Simulation summary

Experimentally, Ni3Al (Pm-3m) has a formation enthalpy of -153.1 kJ/mol, or -0.3967 eV/atom (cubic, 298 K). gamma′-Ni3Al [Pm-3m] was studied in PBEsol, where its formation enthalpy equals -0.4 eV per atom.